Computed values

N interstitial at the Σ3 (111)[1-10] symmetric tilt grain boundary in CsCl-type NiAl, most stable site, one solute atom per 0.57 nm²; r²SCAN; shortest N-Ni distance from the solute: 1.90 angstrom; shortest N-Al distance from the solute: 1.99 angstrom; q_Bader of the N solute: -2.19 e; site volume of the N solute from Voronoi tessellation: 8.2 Å3